DFT results

At the TPSS level, a 2D form of PbI$_{2}$ (remark: without LO-TO splitting) shows a maximum zone-center phonon frequency (no LO-TO splitting) of 118 cm⁻¹.

At the SevenNet-l3i5 (machine-learned potential) level, RbBiF4 (R-3m, #166) (on the lattice of KBiF4) (remark: without LO-TO splitting) shows a maximum zone-center phonon frequency (no LO-TO splitting) of 444 cm⁻¹.

As measured, PbTiO3 (tetragonal, P4mm) at ambient pressure has a highest zone-centre phonon of 794 cm⁻¹ (single crystal, A1(LO3) mode, Raman). At the PBE level, cubic PbTiO$_{3}$ (Pm$\bar{3}$m) (pressure: 5 GPa) (remark: without LO-TO splitting) shows a maximum zone-center phonon frequency (no LO-TO splitting) of 489 cm⁻¹.

At the PBEsol level, MgZn3S4 (P3m1) (+3% biaxial strain in the (0001) plane) (remark: without LO-TO splitting) shows a maximum zone-center phonon frequency (no LO-TO splitting) of 370 cm⁻¹.